DFT results

| Formula | Space group | Method | Enthalpy of mixing ΔH_mix from the F-43m end members AlSb and AlAs [meV/atom] |
|---|---|---|---|
| Al2SbAs | P-4m2 | PET-MAD-S 1.6 (machine-learned potential) | 36.12 |